Computed values

2H-WS2 (space group P63/mmc) doped with 2.3×10²¹ cm⁻³ chlorine occupying 6.25% of the sulfur sites, bulk layered crystal, periodic array of neutral dopants, at the undoped r2SCAN+rVV10 lattice, site symmetry 3m, no spin-orbit coupling by TASK on r2SCAN+rVV10 geometries (remark: not checked against measurements; another form is close in energy, and other methods may prefer it; its carriers are neither clearly free nor bound; the conduction band edge is ill-defined) → doping-induced shift of the fourth-lowest level in the CB-edge splitting 0.095 eV, spectral weight of the fourth-lowest level into which the conduction band edge splits 9 %
Hf-substituted 2H-MoTe2 (P63/mmc, 4.17% of Mo replaced, N_Hf = 5.4×10²⁰ cm⁻³), bulk layered crystal, periodic array of neutral dopants, at the undoped r2SCAN+rVV10 lattice, site symmetry mm2, no spin-orbit coupling by TASK on r2SCAN+rVV10 geometries (remark: not checked against measurements; another form is close in energy, and other methods may prefer it) → shift on doping of the fourth-lowest level into which the conduction band edge splits (majority spin) 0.066 eV, spectral weight of the fourth-lowest level into which the conduction band edge splits (majority spin) 7 %